DFT results

optB88-vdW predicts that monoclinic C$_{6}$H$_{6}$O$_{4}$ (space group P2$_{1}$) has a mean electron effective mass of 2.51 electron masses.

rVV10 gives monoclinic C$_{8}$H$_{2}$Cl$_{4}$O$_{4}$ (space group C2/m) (at 4.5 GPa) a mean electron effective mass of 2.10 electron masses.

WC predicts that monoclinic CaMg$_{5}$Se$_{6}$ (space group C2/m) ((100) in-plane biaxial strain of +1.6%) has a mean electron effective mass of 0.34 electron masses.

HSE06 gives rhombohedral NaLiPb$_{2}$Cl$_{6}$ (space group R3) a mean electron effective mass of 1.31 electron masses.